DFT results

Within DFT (PBEsol), a (0001) slab of Pd₈AuSn₆ in R-3 (t_film = 10.9 Å) is found to have an average nearest-neighbor distance ⟨dNN⟩ of 2.641 Å, a slab thickness between the outermost nuclei of 8.666 Å and a minimum distance between any two atoms of 2.605 Å.
Within PET-MAD-S 1.6 (machine-learned potential), Sn2PbGe2STe4 in P1 is found to have a formation energy per atom of -0.24 eV/atom.
Within MACE-MPA-0 (machine-learned potential), Cu₈GaSi₂ in Immm is found to have a formation energy per atom of -0.05 eV/atom.
A (1 0 1) slab of Ti₃GaC in P4/mbm (t_film = 11.8 Å) was studied in HISS, where its E_vac − EF equals 3.33 eV.
A neutral K-on-Cs antisite in CsKPdH2 in I4mm (25-atom cell, from the pure elements) was studied in rSCAN (remark: doubtful: it includes the strain energy of another functional's geometry), where its ΔEf equals -0.07 eV.
A neutral Cu-on-Ag antisite in AgCuS in Cmcm (24-atom cell, from the pure elements) was studied in DFT (r2SCAN), where its ΔEf equals 0.07 eV.
Within DFT (PBEsol), a neutral Al-on-V antisite in V2AlN in P63/mmc (32-atom cell, from the pure elements) is found to have a ΔEf of 1.29 eV.
A thin (110)-oriented layer of TbPd₂Sn (approximately 10 Å thick) was studied in DFT (r2SCAN) (remark: doubtful: the cell isn't fully relaxed), where its net magnetization equals 1.54 μB/atom.
The (100) surface of NpAsTe in P4/nmm (4.1 Å film) was studied in DFT (r2SCAN), where its E_vac − EF equals 5.33 eV.
A (0 1 0) slab of PtPd₅ in C2/m (t_film = 8.2 Å) was studied in DFT (PBEsol), where its E_vac − EF equals 4.99 eV.
Within MACE-MPA-0+D3(BJ) (machine-learned potential), CdMgZn₄O₆ in Cm is found to have a polycrystalline transverse sound velocity of 2.492 km s⁻¹ and a Debye characteristic temperature from elastic data of 358.5 K.
Ta4Se7S in Cm was studied in rVV10, where its atomic volume equals 22.6 Å^3/atom.